[HSE06] ordered Mg0.75Zn0.25O (Imm2, No. 44), (1 0 0) facet, 3.5 Å thick film: mean distance to the nearest neighbour = 1.933 Å, distance between the film's outermost nuclei = 1.919 Å, shortest distance between two atoms = 1.921 Å
[HSE06] Sc4SbBi3 (P2/c, No. 13): theoretical band gap = 0.00 eV
[PBEsol] Sr2CuP2O8 (C2/m, No. 12), Ge(P) defect, sublattice concentration 1/4 (remark: not the ground state): lattice constant a = 11.58 Å, lattice constant b = 5.058 Å, lattice constant c = 6.706 Å, mean distance from the doped site to its 4 nearest neighbours = 1.761 Å, change in volume per atom = 2.102 %
[HSE12s] Co2AlSi2 (P-3m1): density of states within about 0.4 eV of the Fermi level = 0.226 states/eV per atom
[vdW-DF3-opt2] TiNb2Ru3 (P-3m1, No. 164), (10-10) facet, 11.4 Å thick film: work function = 4.20 eV
[r2SCAN] Cu2SnTe3 (Imm2, No. 44), (0 1 0) facet, 12.9 Å thick film: work function = 4.55 eV
[r2SCAN] RbLi2YCl6 (R-3, No. 148), Li(i)^0 defect, calculated in a cell of 40 atoms: largest shift of a host atom = 0.369 Å
[r2SCAN] ordered W0.5Mo0.5Ge0.5Si1.5 (Cmcm, No. 63), (0 1 0) facet, 7.9 Å thick film: density of states within about 0.2 eV of the Fermi level = 0.395 states/eV per atom